{"compound": "second transition state in the aqueous cleavage of the Si-F bond of Si(SiH3)3-F (a cluster model of silicon after a halogen's etch) by water", "system": "2 further explicit waters, in pure water, associative path; at this point: H transfer", "method": "B3LYP-D4/C-PCM", "length of the Si–F bond to the leaving group [Å]": 1.799, "imaginary frequency magnitude [cm⁻¹]": 463}
{"compound": "clean Si(001)-2×1 with −1.5% in-plane biaxial strain", "system": "reaction Ga (adatom) + Si (top layer) → Ga (top layer) + Si (adatom) (an adatom's exchange into the top layer), A = 2.29 nm² per surface cell", "method": "HSE06-D3(BJ)//r²SCAN+rVV10", "remark": "not checked against measurements; its electronic state is in doubt", "activation energy barrier (Ea) [eV]": 1.79, "reverse reaction barrier [eV]": 1.09}
{"compound": "cubic Sc2O3", "space_group": "Ia-3", "system": "Ir on Sc's site, on the 8a site with 6 O neighbours at a mean 2.12 Å", "method": "DD-RSH-CAM", "300 K emission peak width (FWHM) for capture of a CBM electron by the +1 charge state [eV]": 0.71}
{"compound": "the aqueous cleavage of the Si-N bond of Si(NH2)3-NH2 (a cluster model of silicon nitride) by acid hydrolysis with H3O⁺", "system": "6 further explicit waters, etchant at 1 mol/L, associative path", "method": "ωB97M-V/SMD//B3LYP-D4", "remark": "this method missed its lab check", "relative Gibbs energy of the pre-reactive complex (25 °C, separated reactants as zero) [kJ mol⁻¹]": -25.2, "Gibbs energy of activation Δ‡G for TS1 measured from the isolated reactants (formation of the Si-O bond, 25 °C) [kJ mol⁻¹]": -9.8, "Gibbs free energy of the first intermediate (adduct) relative to the separated reactants at 25 °C [kJ mol⁻¹]": -30.1, "relative Gibbs energy of the adduct INT2 (25 °C, separated reactants as zero) [kJ mol⁻¹]": -13.6, "Gibbs energy ΔG at 25 °C of the third intermediate (an adduct) referenced to infinitely separated reactants [kJ mol⁻¹]": -90.9, "Gibbs free energy change at 25 °C on going from the separated reactants to transition state 4 (breaking of the Si-N bond) [kJ mol⁻¹]": -54.2}
{"compound": "bare Ir(111)", "system": "ordered monolayer of the phosphonic acid C6H7O3P (R-PO(OH)2 → RPO3* + H2, R = phenyl), 4.49 molecules per nm², 2 per cell", "method": "optB88-vdW on rev-vdW-DF2 geometries", "remark": "not checked against measurements; a thicker slab probably binds a little more strongly", "SAM formation energy per molecule vs the unfunctionalized surface and gas-phase precursor (negative if exothermic) [eV]": -1.45}
{"compound": "near-interface V_O, SiO2 on Si-strained Si0.5Ge0.5(001)", "system": "0.9 Å into the Si0.5Ge0.5 from interface 1, total charge 0, reaction: Si-Si + H2O → Si-OH + H-Si", "method": "r²SCAN + transition-state theory with a kT/h prefactor", "remark": "one path at one site in one model; the bonds that change differ from those named; not checked against measurements", "decadic logarithm of the ZPVE-corrected rate constant of the reverse reaction in s⁻¹ at 125 °C": -7.0, "decadic logarithm of the ZPVE-corrected rate constant of the reverse reaction in s⁻¹ at 400 °C": 1.4}
{"compound": "amorphous phase of In-Ga-Zn-O with 1:3:6 cation stoichiometry", "system": "O atom (bonded to 1 Ga and 2 Zn; 3.83 Å from the defect) at an O vacancy (charge 0; the missing O was bonded to 1 Ga and 3 Zn; nearest metals Zn at 1.5 Å, Ga at 2.2 Å, Zn at 2.4 Å, Zn at 2.6 Å and Ga at 3.1 Å)", "method": "r²SCAN", "remark": "such values missed their lab check; a learned potential made the glass; it may ionize in a larger cell; the sign means little, as η is near 1", "¹⁷O QCC (C_Q) [MHz]": -4.89, "EFG asymmetry parameter η": 0.94}
{"compound": "interstitially incorporated Mo in amorphous GeSe2", "system": "q = 0 e, averaged over the simulation cells", "method": "r²SCAN", "remark": "a learned potential made the glass; an electronic state is unsure", "strain energy of the amorphous host at the migration saddle point [eV]": 4.92}
{"compound": "(10-10) face of beta-Si3N4 carrying 4.5 NH2 sites and 4.5 NH sites per nm²", "system": "band of the antisymmetric deformation of CH3 bonded to N (12 modes per cell) at the reacting site after the step N-H* + Hf(NMe2)4 → N-Hf(NMe2)3* + HNMe2, in-plane cell area of 1.3 nm²", "method": "r²SCAN+rVV10", "remark": "such values missed their lab check in r2SCAN+rVV10; the product may have lower forms", "intensity-weighted band center in the harmonic approximation [cm⁻¹]": 1480, "harmonic wavenumber ν̃ of the deuterated analogue (D instead of H) [cm⁻¹]": 1065}
{"compound": "bare (0001) surface of α-Al2O3", "system": "intact adsorbed SiH2, coverage 0.73 × 10¹⁴ cm⁻²", "method": "r²SCAN on r²SCAN+rVV10 geometries", "remark": "at best metastable, as a reacted form is lower", "vacuum-level shift upon adsorption (vs. the adsorbate-free surface) [eV]": 0.14}
{"compound": "Al2SiO5 on GaN(0001)", "system": "added Si atom (bonded to 3 N at 1.70 to 1.71 Å; 1.4 Å into the GaN from the interface at the Ga face (0001) of GaN) at a Ga dangling bond (backed by three N) with Si in place of the Ga (charge +2; 1.4 Å into the GaN from the interface at the Ga face (0001) of GaN) in a stack", "method": "r²SCAN ΔSCF on HSE06 geometries", "remark": "atoms' shifts narrowly missed their lab check; one small model of the interface; the frozen core made Si's shifts 12% too large in test molecules; includes this model's interface dipole", "silicon 2p binding energy minus its average over the interior of the amorphous Al2SiO5 lacking the defect [eV]": 1.04}
{"compound": "amorphous phase of In-Ga-Zn-O with 2:1:3 cation stoichiometry", "system": "O atom (bonded to 1 In and 3 Zn; 3.28 Å from the defect) at an O vacancy holding one H (charge -1; as H on metal; the missing O was bonded to 1 In and 3 Zn; nearest metals In at 1.6 Å, Zn at 2.0 Å, Zn at 2.0 Å, Zn at 2.2 Å and Zn at 3.1 Å)", "method": "HSE06 on r²SCAN geometries", "remark": "such values missed their lab check; a learned potential made the glass; it may ionize in a larger cell; metals trap two of the electrons, and in HSE06 such forms are almost never as stable as charge +1", "¹⁷O QCC (C_Q) [MHz]": 0.93}
{"compound": "Ta_Zr substitutional defect in amorphous Zr41Si11N48", "system": "average over sites", "method": "PBEsol on r²SCAN geometries", "remark": "not checked against measurements; a learned potential made the glass; sites were chosen for an easy hop of the host's atom", "binding energy to a neighboring Zr vacancy (positive = attractive) [eV]": -0.03}
{"compound": "rutile GeO2", "system": "Hg atom occupying a Ge lattice site, charge -1, spin 1/2, about D2h symmetry, nucleus: Ge with 6 O at 1.83 to 1.94 Å, 2.93 Å from the atom with the most spin, mean of 2 alike", "method": "HSE", "remark": "the isotropic part lacks core polarization", "isotropic ⁷³Ge hyperfine constant [MHz]": 9.24, "⁷³Ge axial hyperfine parameter b (defined by A∥ = a + 2b) [MHz]": -0.16}
{"compound": "(0001)-oriented AlN whose top aluminum layer is 75% OH-capped and 25% H2O-capped", "system": "etch step *Al + *OH + HCl(g) → *Al-Cl + H2O(g) (HCl turning OH into H2O), simulation cell of 1.00 nm²", "method": "HSE06-D3(BJ)//r²SCAN+rVV10", "remark": "not checked against measurements; other bonds change too; the polar slab has an unscreened field; the surface is metastable, as it has a lower form", "reaction energy ΔEr (free reactants → free products) [eV]": -0.41, "E(adsorbed products) − E(separated reactants) [eV]": -0.58}
{"compound": "amorphous SiO2 with 4.1 OH/nm²", "system": "band of the Si-O stretch of OH bonded to Si (mixed with the bend of OH bonded to Si; motion of the slab's own bonds; the higher in wavenumber of 2 such; one mode per cell) at the reacting site before the step O-H* + SiMe2(NMe2)2 → O-SiMe(NMe2)2* + CH4, in-plane cell area of 1.5 nm²", "method": "r²SCAN+rVV10", "remark": "one small patch, and a learned potential made the glass", "average length of the stretching bonds [Å]": 1.596, "Cartesian harmonic force constant k coupling the two atoms along their bond [eV/Å²]": 32.1, "participation of the named motion in the band [%]": 46}
{"compound": "reaction Ti(CH3)2Cp2* → Ti(CH3)2(Cp)* + (Cp)* on N/Ti-terminated TiN(100)", "method": "harmonic transition-state theory on RPBE//rev-vdW-DF2", "remark": "DFT didn't follow the whole path; the reactant is unbound in this method, so this means little", "decadic logarithm of the forward rate coefficient in s⁻¹ at 200 °C": -2.9, "decadic logarithm of the forward rate coefficient in s⁻¹ at 300 °C": -0.2, "decadic logarithm of the forward rate coefficient in s⁻¹ at 400 °C": 1.8}
{"compound": "A-La2O3", "system": "vacant La site complexed with an Al atom occupying a La lattice site, charge -3, C1 but nearly Cs symmetry, local vibrational mode: the 4th highest of 4, mainly a stretch of O-Al", "method": "r²SCAN", "remark": "its lab check passed, but had no case like this", "harmonic wavenumber shift Δν for ¹⁸O-for-¹⁶O substitution at one oxygen atom 1.82 Å from the defect's aluminum [cm⁻¹]": -15.2}
{"compound": "Nb4N3", "space_group": "No. 139", "system": "Ga interstitial", "method": "r²SCAN", "remark": "not checked against measurements", "solution energy of Ga relative to bulk Ga [eV]": 3.89}
{"compound": "ligand-transfer intermediate in the gas-phase reaction RuF5 + Al(CH3)2Cl → RuClF4 + Al(CH3)2F", "system": "quartet, with both the old and the new bonds", "method": "ωB97M-V//ωB97X-D3(BJ)", "remark": "not checked against measurements", "enthalpy change from the free reactants at 298 K [kJ mol⁻¹]": -248.0}
{"compound": "2-atom Mg cluster on the bare, p(2×2)-reconstructed Si(100) surface with buckled dimers", "system": "most stable configuration found, no reaction with the surface", "method": "rev-vdW-DF2", "remark": "the same calculation in r2SCAN+rVV10 missed its lab check; a cluster fell apart in this method", "energy per atom relative to the bulk metal [eV]": -0.19, "cohesive energy per atom of the adsorbed cluster, including its bonding to the surface, vs. free atoms (positive = bound) [eV]": 1.56}
{"compound": "amorphous In-Ga-Zn oxide (In:Ga:Zn = 1:2:1)", "system": "In atom (neighbours O at 2.09, 2.15, 2.21 and 2.32 Å; nearest metal Zn at 2.86 Å; 1.78 Å from the defect) with the most spin in its sphere at an O vacancy with one H 3.4 Å away (charge 0; as H on metal; the missing O was bonded to 1 In, 2 Ga and 1 Zn; the metals nearest to the vacant site are In at 1.8 Å, Zn at 2.0 Å, Ga at 2.5 Å, Ga at 3.2 Å and Ga at 3.3 Å)", "method": "LAK on r²SCAN geometries", "remark": "a learned potential made the glass; this form is never the stable one in HSE06", "Ns↑ − Ns↓ in the atom's PAW sphere [electrons]": 0.172, "on-site p spin magnetisation within the PAW radius [electrons]": 0.114, "nd↑ − nd↓ in the atom's PAW sphere [electrons]": -0.003}
{"compound": "the gas-phase dissociative ionization e⁻ + SnMe2(tBu) → SnMe2 + tBu⁺ + 2 e⁻", "method": "CCSD(T)//ωB97X-D3(BJ)", "remark": "not checked against measurements", "thermochemical onset at 0 K [eV]": 8.17}
{"compound": "hydroxylated monoclinic ZrO2(001) surface (7.5 bridging OH/nm²)", "system": "surface O atom (bonded to 2 Zr, and to Ta of the adsorbate; level with the adsorbate-free surface's top heavy atom; one of 2 alike) beside the adsorbed product of the step O-H* + Ta(NMe2)5 → O-Ta(NMe2)4* + HNMe2, coverage 0.93 × 10¹⁴ cm⁻²", "method": "r²SCAN ΔSCF on r²SCAN+rVV10 geometries", "remark": "its lab check passed, but had no case like this; the product may have lower forms", "EB(O 1s) (adsorbate-free surface E_vac = 0, calibrated to one experimental line) [eV]": 534.72, "O 1s CLS relative to the substrate component [eV]": -0.30, "O 1s CLS in the initial-state approximation, relative to the substrate peak [eV]": -0.24, "relaxation contribution to the O 1s chemical shift with respect to the substrate peak [eV]": -0.06}
{"compound": "amorphous phase of In-Ga-Zn-O with 1:3:2 cation stoichiometry", "system": "O atom (bonded to 1 In and 2 Zn at 1.82 to 2.12 Å), melt-quench model no. 8, without defects", "method": "r²SCAN with semicore states", "remark": "such values missed their lab check; a learned potential made the glass", "¹⁷O QCC (C_Q) [MHz]": -2.57}
{"compound": "rhombohedral YOF", "system": "Se atom occupying an O lattice site, at the chemical-potential limit giving the lowest formation energy, Δμ(Se) = 0 eV, Δμ(O) = -2.71 eV (elemental references)", "method": "r²SCAN with HSE06 band edges", "remark": "an unsure finite-size correction; not checked against measurements", "charge-state +6 formation energy (EF at the VB maximum) [eV]": -6.75, "charge-state +5 formation energy (EF at the VB maximum) [eV]": -4.60, "charge-state +4 formation energy (EF at the VB maximum) [eV]": -3.83, "charge-state +3 formation energy (EF at the VB maximum) [eV]": -1.56}
{"compound": "polar orthorhombic (Pca21) Hf0.5Zr0.5O2 with Sr on 3.12% of the cation sites and compensating vacancies on 1.56% of the O sites", "system": "clamped to the polar phase's (111) plane at +1% biaxial strain, in its own lowest orientation, one quasi-random Zr16Hf15SrO63 cell", "method": "r²SCAN+rVV10", "effective coordination number of oxygen": 3.3, "average bond length of O [Å]": 2.142}
{"compound": "reactant complex of the gas-phase silylation Cu(iPr-amd) + SiHCl3 → Cu(SiCl3) + HiPr-amd", "system": "singlet; HiPr-amd: N,N'-diisopropylacetamidine, iPr-amd: N,N'-diisopropylacetamidinate", "method": "ωB97X-D3(BJ)", "ΔS with respect to the free reactants at 298 K and 1 bar [J/(mol K)]": -174.8, "Cu–H distance for the extra bond between the two reactants [Å]": 1.53, "Cu-H Mayer bond order (extra bond between the reactants)": 0.46, "overall charge on the first reactant's atoms by Hirshfeld (stockholder) partitioning [e]": 0.08}
{"compound": "extra H atom at an interstitial site in an amorphous SiO2 stack between TaN(001) electrodes, O-enriched by 4.0 per nm²", "system": "in the electrode, 3.2 Å from interface 1, 8.0×10¹³ cm⁻²", "method": "LAK", "remark": "one site in one model; not checked against measurements", "E_f(EF,electrode) relative to molecular H2 [eV]": 1.23}
{"compound": "amorphous phase of In-Ga-Zn-O with 3:1:2 cation stoichiometry", "system": "O atom (neighbours Zn at 2.04 Å (which has 5 O), In at 2.10 Å (5 O), In at 2.18 Å (5 O), In at 2.28 Å (5 O); 2.36 Å from the defect) at an O vacancy (charge +2; the missing O was bonded to 4 In; nearest metals In at 2.3 Å, In at 2.4 Å, In at 2.5 Å, In at 2.6 Å and Ga at 3.5 Å), broadened by 1 eV, energy scale aligned to the experimental peak of ZnO", "method": "LAK with a full core hole on r²SCAN geometries", "remark": "such values missed their lab check; a learned potential made the glass", "oxygen K-edge absorption peak energy (5th of 5 peaks) [eV]": 545.7}
{"compound": "CF2 adsorbed on the clean Ni(100) surface", "system": "coverage 1.04 per nm², reacted: split into CF (on Ni) and F (on Ni), 1 C-F bond opened", "method": "rev-vdW-DF2", "remark": "the same calculation in r2SCAN+rVV10 missed its lab check; other products may be lower", "ΔE_ads, reactive, from the gas phase (exothermic < 0) [eV]": -3.97}
{"compound": "a-Ga-Zn-O (cation ratio Ga:Zn = 1:2)", "system": "Ga atom (neighbours O at 1.83, 1.88 and 1.89 Å; H at 1.62 Å; nearest metal Zn at 2.82 Å; 1.62 Å from the defect) at an O vacancy holding one H (charge -1; as H on metal; the missing O was bonded to 1 Ga and 3 Zn; nearest metals Ga at 1.8 Å, Zn at 2.1 Å, Zn at 2.2 Å, Zn at 2.8 Å and Zn at 3.2 Å)", "method": "r²SCAN", "remark": "not checked against measurements; a learned potential made the glass; metals trap two of the electrons, and in HSE06 such forms are almost never as stable as charge +1; without the cell's charged background, about 0.2 eV higher per unit of positive charge; with the core hole its sign may differ", "ΔEB(Ga 1s, initial state) with respect to the pristine-film Ga average [eV]": 0.49, "change in the atom's initial-state Ga 1s binding energy on introducing the defect [eV]": 0.15}